DFT results

## Ge in Fd-3m, in shear on (111) along [-1-12], other stresses relaxed
r²SCAN results
distance between the Ge-Ge neighbours that the load stretches most (at 0% shear strain): 2.460 Å
distance between the Ge-Ge neighbours that the load stretches most (at 1.4% shear strain): 2.460 Å
distance between the Ge-Ge neighbours that the load stretches most (at 3.5% shear strain): 2.462 Å
distance between the Ge-Ge neighbours that the load stretches most (at 7% shear strain): 2.467 Å
distance between the Ge-Ge neighbours that the load stretches most (at 10.5% shear strain): 2.477 Å
distance between the Ge-Ge neighbours that the load stretches most (at 14% shear strain): 2.492 Å